Computed values

Within PBEsol+SOC, the (110) surface plane of VPdAu (I4mm, no. 107) (3.9 Å thick film) is found to have a work function of 4.79 eV. A 2D form of TaSeTe (P3m1, no. 156) (4-layer stack) was studied in rVV10 (remark: doubtful), where its work function equals 4.86 eV. The (100) surface of HfPtZn (Cmcm) (6.5 Å film) was studied in vdW-DF-cx, where its work function equals 4.06 eV. Within WC, the (111) surface of Mn3Rh (Pm-3m) (4.1 Å film) is found to have a work function of 4.86 eV. The (100) surface plane of TaFeSi (Pnma, no. 62) (12.2 Å thick film) was studied in r2SCAN+rVV10 (remark: doubtful), where its work function equals 4.85 eV. Within optPBE-vdW, the (100) surface plane of SrCuZn₃ (Cmcm, no. 63) (12.0 Å thick film) is found to have a work function of 3.66 eV. Within HSEsol, the (10-10) surface plane of SrMgAl₄ (P6/mmm, no. 191) (8.0 Å thick film) is found to have a work function of 4.44 eV. The (110) surface plane of ordered Mg₁.₅Zn₀.₅In (P4/mmm, no. 123) (6.7 Å thick film) was studied in GGA-PBEsol, where its work function equals 3.88 eV. Within r2SCAN+rVV10, the (001) surface of Sc2Ti2Sn2N (I4/mmm) (7.4 Å film) is found to have a work function of 3.70 eV. Within HSE, the (100) surface plane of MgPtPd₄ (Cmmm, no. 65) (7.8 Å thick film) is found to have a work function of 4.72 eV. Within HSE, the (101) surface plane of Nb₂WSi₂ (P4/mbm, no. 127) (9.3 Å thick film) is found to have a work function of 3.96 eV. The (100) surface plane of VNi₈ (I4/mmm, no. 139) (11.1 Å thick film) was studied in GGA-PBEsol, where its work function equals 4.82 eV. Within GGA-PBEsol, the (11-20) surface of Sc4SnBiN2 (P-6m2) (5.0 Å film) is found to have a work function of 3.43 eV. The (10-10) surface plane of MgZrSb₂ (P-3m1, no. 164) (3.5 Å thick film) was studied in HSE (remark: doubtful: this k-mesh is coarse for a metal), where its work function equals 4.48 eV. The (100) surface plane of V₈Mo (I4/mmm, no. 139) (8.9 Å thick film) was studied in DFT-LDA, where its work function equals 4.01 eV. Within GGA-PBEsol, a film, in (100) orientation, of TiCoPtGa (~10 Å thick, outermost Ga replaced by In) is found to have a work function of 4.33 eV. Within GGA-PBEsol, the (100) surface of BaCu2P2 (P4/nmm) (4.2 Å film) is found to have a work function of 3.27 eV. The (100) surface plane of NbMo (P4/nmm, no. 129) (4.5 Å thick film) was studied in HSEsol, where its work function equals 4.50 eV. The (001) surface plane of BaAg₄As₂ (P4₂/mnm, no. 136) (10.7 Å thick film) was studied in GGA-PBEsol, where its work function equals 3.88 eV. Within r2SCAN+SOC, the (11-20) surface plane of CaScCu₂Ge₂ (P-3m1, no. 164) (6.3 Å thick film) is found to have a work function of 4.13 eV. The (10-10) surface plane of NiAl₆ (R-3, no. 148) (10.5 Å thick film) was studied in DFT-LDA, where its work function equals 4.28 eV. Within GGA-PBEsol, the (100) surface of BaLaBi (I4/mmm) (7.4 Å film) is found to have a work function of 2.63 eV. Within r2SCAN+D3(BJ)-ATM, the (010) surface plane of Sr₃In₄Al₂ (C2/m, no. 12) (7.3 Å thick film) is found to have a work function of 3.60 eV. The (100) surface plane of NiBi (nickel bismuthide) (Cmcm, no. 63) (3.7 Å thick film) was studied in r2SCAN+rVV10, where its work function equals 4.36 eV. Within EV93, the (11-20) surface plane of ordered Hf₀.₂₅Zr₀.₅Ti₀.₂₅N (P-6m2, no. 187) (7.7 Å thick film) is found to have a work function of 3.38 eV. Within GGA-PBEsol, the (11-20) surface plane of Ru₂Rh₂Co₃ (R3m, no. 160) (6.5 Å thick film) is found to have a work function of 4.54 eV. The (001) surface plane of TaW (P-1, no. 2) (9.1 Å thick film) was studied in r²SCAN, where its work function equals 4.81 eV. A film, in (010) orientation, of FeCo₂B (~10 Å thick) was studied in HSEsol (remark: doubtful), where its work function equals 3.95 eV. The (001) surface of SrLaCo (Cmcm) (7.9 Å film) was studied in r²SCAN, where its work function equals 2.42 eV. The (110) surface plane of Ti₅Ru₄Rh (P4/mmm, no. 123) (8.6 Å thick film) was studied in r2SCAN+rVV10, where its work function equals 4.64 eV. A 2D form of Hf₃VSe₆Te₂ (Pm, no. 6) (2-layer stack) was studied in TASK, where its work function equals 5.70 eV. The (010) surface plane of SrLaO₄ (Cm, no. 8) (4.1 Å thick film) was studied in BLYP, where its work function equals 3.86 eV.